Computed values

Crystal, Symmetry, System, Method, Remark, on-site force constant of Ca along the softest direction [eV/Å²], Middle eigenvalue of the on-site force-constant matrix of Ca [eV/Å²], on-site force constant of Ca along the stiffest direction [eV/Å²]
4H-SiC, P63mc, "Ca on C's site, 4H polytype, hexagonal (h) C site, charge +2, Ca relaxed off the site", r2SCAN meta-GGA, "rough, as its electronic state depends on the k-points", 5.7, 14.3, 22.8